DFT results

Compound  Case  Functional  Remark  Transition level above valence band of amorphous InGaZnO4 (+1/0) [eV]
oxygen vacancy near the a-SiO2/a-InGaZnO4 interface (model 2)  0.4 Å into the a-SiO2 from interface 1  DFT-r2SCAN  one site in one model; a metastable level in HSE06; includes a wider rearrangement of the stack; the same calculation in HSE06 missed its lab check  0.59